First-principles data

At the r²SCAN level, W4Cu2Li3O16 (P1, triclinic) shows an E_form of -2.03 eV per atom.

According to r²SCAN, ZnCu4Y2Si3 (P-4m2, tetragonal) has an E_form of -0.56 eV per atom.

According to r²SCAN, Pd4GeSe8 (R-3m) has an E_form of -0.26 eV per atom.

According to r²SCAN+U, Au2NiTlO6 (C2/c, monoclinic) has an E_form of -0.57 eV per atom.

According to r²SCAN, SnY6P2S3 (C2/m, monoclinic) has an E_form of -1.91 eV per atom.

According to r²SCAN+rVV10, C24H30CdN4O10S2 (C2, monoclinic) has an E_form of -0.37 eV per atom.

According to r²SCAN, IrFr3H6 (Fm-3m, cubic) has an E_form of -0.39 eV per atom.

According to r²SCAN+rVV10, RaHoAgS3 (C2/m) has an E_form of -1.85 eV per atom.

According to r²SCAN+rVV10, VN3S2Br2 (P-1, triclinic) has an E_form of -0.23 eV per atom.

At the r²SCAN level, PdCd2Na3O6 (C2/m, monoclinic) shows an E_form of -1.22 eV per atom.

According to r²SCAN+rVV10, KTlSiSeS2 (C2/m) has an E_form of -0.96 eV per atom.

According to r²SCAN+rVV10, C13H10ClNO3S (P-1) has an E_form of -0.19 eV per atom.

At the r²SCAN level, Fe2CoZnN (P4/mmm) shows an E_form of -0.07 eV per atom.

According to r²SCAN, Y3NiRh2 (P-3m1) has an E_form of -0.68 eV per atom.

At the r²SCAN+rVV10 level, C11H15Cl6NO3 (P2_1, monoclinic) shows an E_form of -0.37 eV per atom.

At the r²SCAN level, Zr6ZnIn (P4/mmm) shows an E_form of -0.21 eV per atom.